First-principles data

compound & symmetry & functional & volume in a learned potential, at its own relaxed structure [Å³ per atom] & formation energy in a learned potential, at its own relaxed structures [eV per atom] & energy above rivals in a learned potential, at its own relaxed structures [meV per atom] \\
\hline
Ca$_{2}$CuH$_{4}$ & I4/mmm & the learned potential PET-MAD, at its own relaxed structure and not DFT's & 11.86 & -0.432 & 147 \\
LaAu$_{2}$ThN$_{2}$ & P4mm & the learned potential PET-MAD, at its own relaxed structure and not DFT's & 21.41 & -1.198 & 63 \\
SrPd2Al2 & I4/mmm & the learned potential PET-MAD, at its own relaxed structure and not DFT's & 20.56 & -0.740 & 49 \\
LaAu$_{4}$Cd$_{4}$ & P4/mmm & the learned potential PET-MAD, at its own relaxed structure and not DFT's & 21.29 & -0.410 & 42 \\
Li2Mg2Te3 & R-3m & the learned potential PET-MAD, at its own relaxed structure and not DFT's & 29.23 & -1.042 & 94 \\
SrMgGaN & Cmcm & the learned potential PET-MAD, at its own relaxed structure and not DFT's & 19.92 & -0.703 & 80 \\
ReBeB$_{4}$ & R3m & the learned potential PET-MAD, at its own relaxed structure and not DFT's & 8.75 & 0.059 & 340 \\
RhSi2 & Fm-3m & the learned potential PET-MAD, at its own relaxed structure and not DFT's & 15.05 & -0.494 & 82 \\
Ti$_{2}$TaN$_{3}$ & P$\bar{3}$m1 & the learned potential PET-MAD, at its own relaxed structure and not DFT's & 9.89 & -1.649 & 97 \\
La$_{2}$LuAl & Cmcm & the learned potential PET-MAD, at its own relaxed structure and not DFT's & 27.80 & -0.241 & 25 \\
Ag$_{2}$MnHfS$_{4}$ & Pm & the learned potential PET-OMATPES, at its own relaxed structure and not DFT's & 20.66 & -0.988 & 7 \\
CaTc$_{2}$Si$_{2}$ & I4/mmm & the learned potential PET-MAD, at its own relaxed structure and not DFT's & 17.24 & -0.437 & 79 \\
Pd$_{2}$InSn$_{2}$ & P$\bar{3}$m1 & the learned potential PET-MAD, at its own relaxed structure and not DFT's & 20.89 & -0.386 & 87 \\
Hg5Cd3Se4 & P3m1 & the learned potential PET-MAD, at its own relaxed structure and not DFT's & 28.85 & -0.378 & 48 \\
CaReH$_{8}$ & P1 & the learned potential PET-MAD, at its own relaxed structure and not DFT's & 8.74 & -0.202 & 78 \\
Tl$_{2}$IF & P6$_{3}$/mmc & the learned potential PET-MAD, at its own relaxed structure and not DFT's & 30.20 & -1.282 & 57 \\